PBEsol ΔSCF on r2SCAN+rVV10 geometries predicts that a surface Ge atom (bonded to 3 Ge, and to Mg of the adsorbate; 0.1 Å above the adsorbate-free surface's top heavy atom) beside the adsorbed product of the step Ge-H* + MgCp2 → Ge-Mg(C5H5)* + CpH on H-covered Ge(100)-p(2×1) with all dimers doubly occupied (one H per dimer Ge) (coverage 0.78 per nm²) (remark: its lab check passed, but had no case like this; a 3p hole stands in for the 3d one; the product may have lower forms) has a core-level Ge 3d5/2 binding energy (from the vacuum level of the adsorbate-free surface, calibrated to one measured line) of 33.45 eV and a core-level Ge 3d5/2 binding-energy shift (relative to the substrate's own line) of -0.25 eV. B3LYP-D4/C-PCM gives Si(NH2)3-NH2 + F⁻ (aq), TS3 of Si-N cleavage, silicon nitride cluster model (2 further explicit waters, etchant at 1 mol/L, associative path; at this point: Si-N breaks) a Si-N distance (bond to the leaving group) of 2.683 Å and a magnitude of the imaginary frequency of 106 cm-1.